Calculated properties

| formula | symmetry | functional | result |
|---|---|---|---|
| Na3PbTe | R-3m, No. 166 | r²SCAN+rVV10 | density 4.28 g/cc; signed distance to the hull of all other phases (positive above) 51 meV/atom; atomization energy per atom 2.51 eV/atom; DOS at the Fermi level 0.05 per eV per atom |
| Ni2Pd3Au | Amm2, No. 38 | r2SCAN | density 12.43 g/cc; signed distance to the hull of all other phases (positive above) 23 meV/atom; atomization energy per atom 4.20 eV/atom; DOS at the Fermi level 0.59 per eV per atom |
| Cu6InP3 | P3m1, No. 156 | r²SCAN+rVV10 | density 6.51 g/cc; signed distance to the hull of all other phases (positive above) 73 meV/atom; atomization energy per atom 3.88 eV/atom; DOS at the Fermi level 0.24 per eV per atom |
| Au2RuO6 | C2/m | r2SCAN | density 7.77 g/cc; atomization energy per atom 3.73 eV/atom; DOS at the Fermi level 0.272 per eV per atom |